DFT results

[a dielectric-dependent hybrid with spin–orbit coupling] β-In0.25Ga1.75O3/β-Ga2O3 on β-Al0.75In0.5Ga0.75O3(010): electron barrier from the first layer into the second = 0.184 eV, calculated first layer's gap = 4.74 eV, calculated second layer's gap = 4.87 eV
[r2SCAN+rVV10] Cr(110) on Nb2O5(111) (B-type pentoxide structure): spacing = 1.30 Å
[r2SCAN+rVV10] tetragonal ZrH2(112)/rock-salt NdTe(100) interface, coincidence cell 2: work of separation = 1.12 J/m², shortest distance across = 2.39 Å, contact potential = 0.122 eV
[r2SCAN+rVV10 with HSE06 band edges] CaO(110)–Au(111) interface: electron barrier = 2.79 eV
[r2SCAN+rVV10 with HSE06 band edges] hexagonal Ti(0001) on orthorhombic Ag3AsS4(010) (remark: this method failed a lab check: a barrier's change between two metals on one substrate): electron barrier = 0.907 eV, hole barrier = 0.682 eV
[r2SCAN+rVV10 with HSE06 band edges] rhombohedral YOF(0001) on top of tetragonal SnO2(100): valence offset (film less substrate) = 0.613 eV, conduction offset (film less substrate) = 4.42 eV
[r2SCAN+rVV10 with HSE06 band edges] C2/c Nb2O5(001) on P42/mnm SnO2(100), fit 2: valence offset (film less substrate) = 0.588 eV, conduction offset (film less substrate) = 1.84 eV
[r2SCAN+rVV10] Pm-3m TiTc(100) on Ccce AuSn4(010): work of separation = 3.54 J/m², shortest distance across = 2.69 Å, contact potential = -0.110 eV
[r2SCAN+rVV10 with HSE06 band edges] cubic MgPd(110) on tetragonal GeO2(110) (remark: this method failed a lab check: a barrier's change between two metals on one substrate): electron barrier = 0.112 eV, hole barrier = 3.64 eV
[r2SCAN with HSE06 band edges] Ho in contact with GaSb(001) (remark: this method failed a lab check: a barrier's change between two contacts on one III–V crystal; this method failed a lab check: a barrier's change between two nitrides or other such compounds on Si or Ge; 4f levels left out): electron barrier = 0.148 eV, hole barrier = 0.390 eV
[r2SCAN with HSE06 band edges] Al3Zr on amorphous SiO2 (remark: a learned potential made the glass; doubtful): hole barrier = 5.21 eV
[r²SCAN] Er3Si5 in contact with Ge(110): interface energy = 0.153 J/m²
[HSE06 with spin–orbit coupling] Si/SiGe (Ge content 28.125%) heterojunction on a (001) Ge substrate: electron barrier from the first layer into the second = 0.227 eV, hole barrier from the first layer into the second = -0.140 eV, calculated first layer's gap = 0.469 eV, calculated second layer's gap = 0.556 eV
[r2SCAN+rVV10 with HSE06 band edges] CsCl-type TlCl(110) on top of cubic Si(110): valence offset (film less substrate) = -1.80 eV, conduction offset (film less substrate) = -0.654 eV
[r2SCAN+rVV10 with HSE06 band edges] TiO2(110) (P42/mnm) on top of zircon-type ZrSiO4(100): valence offset (film less substrate) = 1.35 eV, conduction offset (film less substrate) = -1.76 eV
[r2SCAN+rVV10] Fm-3m TiN(100) on I-42m Cu2HgGeS4(110): shortest distance across = 1.96 Å, interface dipole = -2.68 eV
[r2SCAN+rVV10] TiO2-ended BaTiO3(001)–Na(110) interface: spacing = 1.82 Å
[a dielectric-dependent hybrid with spin–orbit coupling] β-(In0.25Ga0.75)2O3/β-Al0.25In0.25Ga1.5O3 heterojunction on a (−201) β-Al0.25In0.25Ga1.5O3 substrate (remark: this method failed a lab check: barrier for holes): hole barrier from the first layer into the second = 0.157 eV
[r2SCAN+rVV10 with HSE06 band edges] rhombohedral Al2O3(0001) on top of palmierite-type Ba3V2O8(0001): valence offset (film less substrate) = -0.200 eV, conduction offset (film less substrate) = 2.65 eV
[r2SCAN+rVV10] hexagonal SrAgP(10-10)/cubic SiGe(110) interface: work of separation = 1.23 J/m², shortest distance across = 2.25 Å, interface dipole = -1.44 eV
[r2SCAN+rVV10] fcc Th(100)/cubic TaC(100) interface: work of separation = 2.66 J/m², shortest distance across = 2.61 Å, contact potential = 0.00212 eV
[r2SCAN+rVV10] fcc Ag(111)/monoclinic Sr2B2O5(001) interface (remark: this method failed a lab check: work of separation): work of separation = 0.615 J/m²
[r²SCAN] Er2AlSi3 (Pnma): density = 6.32 g/cm³, energy above competing phases = 24 meV/atom, states at Fermi level = 0.57 per eV per atom
[r²SCAN] ilmenite LN: shear modulus = 41 GPa, Young's modulus = 106 GPa; vs measured: LiNbO3 (R3c): shear modulus = 68 GPa, Young's modulus = 170 GPa
[HSE06 with r2SCAN's spin-orbit shift] ZrSe2 on phosphorene: calculated lower sheet's gap = 1.55 eV, calculated upper sheet's gap = 1.08 eV
[r2SCAN+rVV10 with HSE06 band edges] rhombohedral Sr3P2O8(01-15) on top of stannite Ag2ZnSnS4(103): valence offset (film less substrate) = -2.81 eV, conduction offset (film less substrate) = 3.40 eV
[r2SCAN+rVV10] Cmcm NiB(010) on P-3m1 Ba5Ta4O15(0001): shortest distance across = 3.03 Å, interface dipole = 1.14 eV
[r2SCAN+rVV10 with HSE06 band edges] zircon-type HfSiO4(101) on top of sulvanite-type Cu3VSe4(110): valence offset (film less substrate) = -2.64 eV, conduction offset (film less substrate) = 2.95 eV
[r2SCAN+rVV10 with HSE06 band edges] rhombohedral RbErS2(10-14) on top of perovskite SrBiO3(010) (remark: 4f levels left out): valence offset (film less substrate) = 0.0868 eV, conduction offset (film less substrate) = 2.16 eV
[r2SCAN+rVV10 with HSE06 band edges] antiperovskite Ti3AlN(110) on tetragonal HfO2(100), coincidence cell 2 (remark: this method failed a lab check: a barrier's change between two metals on one substrate): electron barrier = 1.64 eV, hole barrier = 4.66 eV
[r2SCAN+rVV10 with HSE06 band edges] F-43m GaP(110) on I41/a CaMoO4(001), fit 2: valence offset (film less substrate) = 3.39 eV, conduction offset (film less substrate) = 0.785 eV
[r2SCAN+rVV10] cubic GaAs(110)/tetragonal InGaSb2(100) [zincblende (110)] interface: work of separation = 0.565 J/m², shortest distance across = 2.57 Å, interface dipole = 0.441 eV